First-principles data

1. γ-triphosphorus pentanitride, -3% uniaxial strain along [100]: PBEsol on HSE06 bands + spin-orbit coupling hole mobility parallel to the applied stress at 300 K 20.62 cm²/Vs
2. wurtzite boron phosphide, -0.8% uniaxial strain along [11-20]: PBEsol on HSE06 bands + spin-orbit coupling hole mobility parallel to the applied stress at 300 K 4934 cm²/Vs [experiment: unstrained BP (adamantine, F-43m): hole mobility 500 cm²/(V s) (300 K, Hall mobility)]